| Compound | Space group | Theory | Result |
|---|---|---|---|
| NbV2Mo | P4/mmm | r²SCAN | mean Bader basin volume (Nb) 17.7 Å³; mean Bader basin volume (V) 12.0 Å³; mean Bader basin volume (Mo) 18.4 Å³ |
| La3ScSb2 | Immm | r2SCAN+rVV10 | site moments (Sc) 0.68 μB; site moments (Sb) -0.04 μB |
| MoC3OS2Cl7 | Pc | r2SCAN+U+rVV10 | effective density of valence states at 300 K 5.8e+20 per cm³; distance to the next valence band of its spin 0.00 eV; distance to the valence top of the other spin 0.41 eV |
| Zr2FeIr2CuAl2 | P-4m2 | r²SCAN | mean Bader basin volume (Zr) 12.4 Å³; mean Bader basin volume (Fe) 14.7 Å³; mean Bader basin volume (Ir) 26.7 Å³; mean Bader basin volume (Cu) 14.7 Å³; mean Bader basin volume (Al) 7.7 Å³ |
| UTe2Br | C2/m | r2SCAN+rVV10 | plasma frequency 1.45 eV; rms Fermi velocity 2.81 ×10⁵ m/s; resistivity times mean free path 69.2 ×10⁻¹⁶ Ω m²; lowest plasma frequency 0.23 eV; highest plasma frequency 2.38 eV; resistivity times mean free path along best axis 26.0 ×10⁻¹⁶ Ω m² |
| NdNiIn | P-62m | r²SCAN | elastic constant (C11) 116 GPa; elastic constant (C12) 61.9 GPa; elastic constant (C13) 76.4 GPa; elastic constant (C33) 97.2 GPa; elastic constant (C44) 45.6 GPa |
| Sc6InAs2Te3 | C2/m | r²SCAN | absorption of a small sphere in water (400 to 700 nm) 15 μm²/μm³; absorption of a small sphere in water (700 to 1350 nm) 8.6 μm²/μm³ |
| NiRh4Pt7 | P-3m1 | r²SCAN | states at Fermi level with spin-orbit coupling 1.41 per eV per atom; cohesive energy with spin-orbit coupling 5.15 eV/atom |